{"formula": "4H-SiC", "case": "Ni atom occupying a Si lattice site, 4H structure, defect on Si_h with net charge -2 and 2 unpaired electrons", "xc": "r2SCAN", "Ni off-site displacement Δr [angstrom]": 0.05}